DFT results

Y₅MgZn₄ [P4/mmm], (101)-oriented surface, terminated by YZn over YZn and YMg
functional: DFT-r2SCAN
work function Φ: 3.5 eV

monoclinic BaIrO3 [C2/m], (20-1) surface, ending in Ir (out of IrO2) over BaO
functional: DFT-r2SCAN
work function Φ: 3.3 eV